Simulation summary

With PBEsol, we obtain for a sheet of Bi4Sb2SeTe8 a theoretical largest gap near EF of 0.668 eV and a theoretical E_LUMO − E_HOMO of 0.668 eV. With HSE06, we obtain for Hg-site Zn in MgCdHg2Te4 in I-42m (1 in 8) a theoretical largest gap near EF of 1.177 eV and a theoretical E_LUMO − E_HOMO of 1.177 eV. Calculations on a neutral vacancy on the Cd sublattice (site 2 of 6) in ordered Cd0.75Zn0.25S in Pm (32-atom cell) with HSE06 yield a theoretical largest gap near EF of 1.785 eV, a theoretical E_LUMO − E_HOMO of 0.000 eV and a maximum local spin moment of 0.364 μB. Calculations on a neutral F interstitial in Ga3Al2BAs6 in P3m1 (48-atom cell) with HSE06 (remark: doubtful: a missing or small moment may come from starting with too little spin, or none) yield a theoretical largest gap near EF of 0.263 eV, a theoretical E_LUMO − E_HOMO of 0.000 eV, a net magnetic moment of the simulation cell (spin only) of 0.000 μB and a maximum local spin moment of 0.000 μB. Calculations on PbCl2-type EuCl2 with HSE06 yield a theoretical largest gap near EF of 3.269 eV, a theoretical E_LUMO − E_HOMO of 3.269 eV and a maximum local spin moment of 6.936 μB. With HSE06, we obtain for Zn-site Al in Zn4SnGeO8 in I-4m2 (1 in 8) a theoretical largest gap near EF of 2.287 eV and a theoretical E_LUMO − E_HOMO of 0.000 eV. With HISS, we obtain for Se-site P in Y2CdSe4 in I41/amd (1 in 16) (remark: doubtful) a theoretical largest gap near EF of 0.723 eV, a theoretical E_LUMO − E_HOMO of 0.723 eV and a net magnetic moment of the simulation cell (spin only) of 1 μB. Calculations on In5GaF8 in I-4 with HSE06 yield a theoretical largest gap near EF of 3.111 eV and a theoretical E_LUMO − E_HOMO of 3.111 eV. With B1WC, we obtain for In3Ga3AsSb5 in P3m1 (remark: doubtful) a theoretical largest gap near EF of 0.242 eV and a theoretical E_LUMO − E_HOMO of 0.242 eV. With LDA, we obtain for K4Sc2In2PO7 in Cm (close pair) a theoretical largest gap near EF of 1.335 eV and a theoretical E_LUMO − E_HOMO of 1.335 eV. Calculations on Ca-site Li in CaV2O5 in P21/m (1 in 4) with PBE0-1/3 (remark: doubtful) yield a theoretical largest gap near EF of 3.235 eV, a net magnetic moment of the simulation cell (spin only) of 0.000 μB and a maximum local spin moment of 1.011 μB. Calculations on a neutral vacancy on the Te sublattice in a sheet of TeSe2 (36-atom cell) with HSE12 (remark: doubtful: the run may have ended in a false, metastable or unconverged electronic or spin state) yield a theoretical largest gap near EF of 0.977 eV.